formula	space group	system	theory	remark	result
Ta2AlC MAX phase	P63/mmc	+2.4% biaxial strain in the (10-10) plane, other dimensions held	PET-OMAD-S (machine-learned potential)	-	total energy per atom referenced to zero strain 21.60 meV/atom; average of the two in-plane principal stresses (tension taken as positive) 9.617 GPa
O1-NiO2	-	+1.5% shear strain between [11-20] and [0001]	rVV10	doubtful: it relaxed to a cell whose proportions differ from the given one's by over 8%	total energy per atom referenced to zero strain 0.084 meV/atom; shear component of the stress tensor 0.179 GPa
zinc-blende BAs	-	-1.5% uniaxial strain along [001]	r²SCAN+D3(BJ)-ATM	-	total energy per atom referenced to zero strain 2.552 meV/atom; applied uniaxial stress (σ > 0 for tension) -3.999 GPa
B3 BeTe	-	+1% uniaxial strain along [001], other dimensions held	GGA-PBEsol	-	total energy per atom referenced to zero strain 0.653 meV/atom; applied uniaxial stress (σ > 0 for tension) 0.987 GPa
C1 Si2 Sn1	Fmm2	+2.4% biaxial strain in the (001) plane	MS1	-	total energy per atom referenced to zero strain 13.52 meV/atom; average of the two in-plane principal stresses (tension taken as positive) 4.861 GPa
Hf1 K2 O6 Te1	Fm-3m	+2.4% uniaxial strain along [001], other dimensions held	GGA-PBEsol	-	total energy per atom referenced to zero strain 7.896 meV/atom; applied uniaxial stress (σ > 0 for tension) 7.841 GPa
Li1 Pt1 Sc1 Sn1	F-43m	+3% biaxial strain in the (001) plane	LDA	-	total energy per atom referenced to zero strain 13.92 meV/atom; average of the two in-plane principal stresses (tension taken as positive) 4.546 GPa
B2 N1 P1	P-4m2	+2.4% biaxial strain in the (110) plane	PET-OMat-S (machine-learned potential)	-	total energy per atom referenced to zero strain 15.35 meV/atom; average of the two in-plane principal stresses (tension taken as positive) 11.54 GPa
wurtzite ZnO	-	+3.6% shear strain between [1-100] and [11-20]	Tersoff (force field)	-	total energy per atom referenced to zero strain 2.142 meV/atom; shear component of the stress tensor 1.539 GPa
Al3 As2 In1 P2	Amm2	+3.6% uniaxial strain along [100]	GFN1-xTB (tight binding)	-	total energy per atom referenced to zero strain 6.416 meV/atom; applied uniaxial stress (σ > 0 for tension) 2.462 GPa
Mg2 O3 Zn1	Immm	+3.6% shear strain between [010] and [100]	GGA-PBEsol	-	total energy per atom referenced to zero strain 4.747 meV/atom; shear component of the stress tensor 4.449 GPa
Fe2 Ni1 Pt5	I4/mmm	-3.6% biaxial strain in the (001) plane, other dimensions held	MACE-MPA-0 (machine-learned potential)	-	total energy per atom referenced to zero strain 71.26 meV/atom; average of the two in-plane principal stresses (tension taken as positive) -24.23 GPa
Ni1 V1	P21/m	-0.8% uniaxial strain along [010]	SevenNet-l3i5 (machine-learned potential)	-	total energy per atom referenced to zero strain 0.430 meV/atom; applied uniaxial stress (σ > 0 for tension) -1.510 GPa
open-framework Si (Si24)	-	+1% biaxial strain in the (010) plane, other dimensions held	EDIP (force field)	-	total energy per atom referenced to zero strain 2.561 meV/atom; average of the two in-plane principal stresses (tension taken as positive) 1.818 GPa
Mg3 S2 Se1 Te3 Zn3	Cm	-1% uniaxial strain along [010]	GGA-PBEsol	-	total energy per atom referenced to zero strain 0.470 meV/atom; applied uniaxial stress (σ > 0 for tension) -0.584 GPa
Ge1 Rh4 Si1 Ti2	Cmmm	+0.75% biaxial strain in the (001) plane	PET-OMat-S (machine-learned potential)	-	total energy per atom referenced to zero strain 2.039 meV/atom; average of the two in-plane principal stresses (tension taken as positive) 3.044 GPa
BN	F-43m	+1.6% biaxial strain in the (110) plane	GGA-PBEsol	-	total energy per atom referenced to zero strain 9.157 meV/atom; average of the two in-plane principal stresses (tension taken as positive) 15.40 GPa
Cs1 Nb1 Rb2 Se3 Te1	Cm	+3% uniaxial strain along [010], other dimensions held	LDA	-	total energy per atom referenced to zero strain 2.802 meV/atom; applied uniaxial stress (σ > 0 for tension) 0.799 GPa
Ni1 O3 Sn1	R-3	-0.75% uniaxial strain along [11-20]	PET-OMat-S (machine-learned potential)	-	total energy per atom referenced to zero strain 0.437 meV/atom; applied uniaxial stress (σ > 0 for tension) -1.583 GPa
CaIrO3-type MgSiO3	-	+2% uniaxial strain along [010], other dimensions held	r²SCAN+D4	-	total energy per atom referenced to zero strain 4.358 meV/atom; applied uniaxial stress (σ > 0 for tension) 8.543 GPa
cubic KTaO3	-	+1.5% biaxial strain in the (110) plane	WC	-	total energy per atom referenced to zero strain 7.067 meV/atom; average of the two in-plane principal stresses (tension taken as positive) 5.867 GPa
In2GaP2As	I-4m2	-1.5% biaxial strain in the (001) plane	GGA-PBEsol	-	total energy per atom referenced to zero strain 3.456 meV/atom; average of the two in-plane principal stresses (tension taken as positive) -1.499 GPa
C4 Si3 Ti1	Amm2	+0.75% uniaxial strain along [010]	r²SCAN	-	total energy per atom referenced to zero strain 0.593 meV/atom; applied uniaxial stress (σ > 0 for tension) 2.367 GPa
1T-PtS2	-	+1.5% biaxial strain in the (10-10) plane	optB88-vdW	-	total energy per atom referenced to zero strain 2.913 meV/atom; average of the two in-plane principal stresses (tension taken as positive) 1.581 GPa